Task: estimate the r2SCAN meta-GGA result for cubic intermetallic Nb3Mo (Fm-3m).
Answer: density of states within about 0.4 eV of the Fermi level 0.969 states/eV per atom